formula & symmetry & system & method & remark & result \\
\hline
Mg₂Cd₃S₄Se & Imm2, #44 & - & HSE06 & - & calculated largest gap near E_F 2.612 eV; calculated energy gap between occupied and unoccupied states 2.612 eV \\
In₇Te₁₀ & R32, #155 & titanium-for-indium substitution (site 1 of 3), sublattice concentration 1/14 & HSE06 & doubtful & calculated largest gap near E_F 1.356 eV \\
PtNi₂Si₄ & R-3m, #166 & - & SCAN+rVV10 & doubtful: it includes the strain energy of another functional's geometry & ΔH_f -0.54 eV atom⁻¹ \\
La₂Zn₂In(100) surface & P4/mbm, #127 & slab thickness = 7.2 Å & N12 & - & DOS near E_F (about ±0.2 eV) 1.182 states/eV per atom \\